Computed values

Li$_{3}$MgRu$_{4}$Zn$_{4}$ (Cm) | r2SCAN meta-GGA | density: 7.297 g/cm³ | average nearest-neighbor distance ⟨d$_{NN}$⟩: 2.492 Å | length of lattice vector a: 4.985 Å | cell length b: 8.647 Å | c-axis lattice parameter: 7.506 Å | angle β between the conventional lattice vectors a and c: 90.22 °
A15 V3Ge (Pm-3n), +1.5% uniaxial strain along [110] | r2SCAN meta-GGA | density: 7.019 g/cm³ | average nearest-neighbor distance ⟨d$_{NN}$⟩: 2.430 Å | shortest bond length from Ge to its first coordination sphere: 2.644 Å | maximum first-shell bond length around germanium: 2.657 Å | average Poisson strain: -0.537 %
SiTe (Cmc2$_{1}$), starting from the P21 structure | r2SCAN+rVV10 | density: 4.499 g/cm³ | average nearest-neighbor distance ⟨d$_{NN}$⟩: 2.454 Å | length of lattice vector a: 3.842 Å | cell length b: 14.71 Å | c-axis lattice parameter: 4.066 Å | shortest Si–X distance (X any atom): 2.368 Å
PdAg (P2$_{1}$/m) | DFT (PBEsol) | density: 11.44 g/cm³ | average nearest-neighbor distance ⟨d$_{NN}$⟩: 2.776 Å | length of lattice vector a: 2.791 Å | cell length b: 4.601 Å | c-axis lattice parameter: 4.843 Å | angle β between the conventional lattice vectors a and c: 90.16 °
ScAgZn$_{6}$ (Amm2) | r2SCAN meta-GGA | density: 7.224 g/cm³ | average nearest-neighbor distance ⟨d$_{NN}$⟩: 2.744 Å | length of lattice vector a: 7.756 Å | cell length b: 5.723 Å | c-axis lattice parameter: 16.94 Å
TiMoTaC$_{3}$ (C2/m) | r2SCAN meta-GGA | density: 9.465 g/cm³ | average nearest-neighbor distance ⟨d$_{NN}$⟩: 2.178 Å | length of lattice vector a: 5.371 Å | cell length b: 9.320 Å | c-axis lattice parameter: 5.366 Å | angle β between the conventional lattice vectors a and c: 109.5 °
KFeTa2O6 (Fm-3m) | r2SCAN meta-GGA (remark: not the ground state) | density: 7.331 g/cm³ | average nearest-neighbor distance ⟨d$_{NN}$⟩: 2.150 Å | length of lattice vector a: 7.942 Å | mean distance between the iron site and the 12 closest atoms: 2.808 Å
Ti$_{3}$MoRu$_{3}$Co (P4mm) | r2SCAN meta-GGA | density: 8.786 g/cm³ | average nearest-neighbor distance ⟨d$_{NN}$⟩: 2.626 Å | length of lattice vector a: 3.048 Å | c-axis lattice parameter: 12.24 Å | mean distance between the molybdenum site and the 14 closest atoms: 2.825 Å
V$_{5}$Pt$_{3}$ (P$\bar{4}$m2) | r2SCAN meta-GGA | density: 12.45 g/cm³ | average nearest-neighbor distance ⟨d$_{NN}$⟩: 2.459 Å | length of lattice vector a: 4.743 Å | c-axis lattice parameter: 4.979 Å | average distance from the V site to its first coordination shell: 2.457 Å
Rb$_{2}$VBr$_{2}$I$_{4}$ (I4/mmm) | r2SCAN meta-GGA | density: 4.286 g/cm³ | average nearest-neighbor distance ⟨d$_{NN}$⟩: 2.893 Å | length of lattice vector a: 8.327 Å | c-axis lattice parameter: 9.938 Å | mean distance between the vanadium site and the 6 closest atoms: 2.657 Å
rocksalt InN (Fm$\bar{3}$m) | r2SCAN meta-GGA | density: 8.482 g/cm³ | average nearest-neighbor distance ⟨d$_{NN}$⟩: 2.328 Å | length of lattice vector a: 4.655 Å | mean distance between the nitrogen site and the 6 closest atoms: 2.328 Å [measured: InN (P63mc): density = 6.88 g/cm³]
WCuAl (Imma) | r2SCAN meta-GGA | density: 11.39 g/cm³ | average nearest-neighbor distance ⟨d$_{NN}$⟩: 2.532 Å | length of lattice vector a: 4.774 Å | cell length b: 4.957 Å | c-axis lattice parameter: 6.761 Å | mean distance between the tungsten site and the 16 closest atoms: 2.868 Å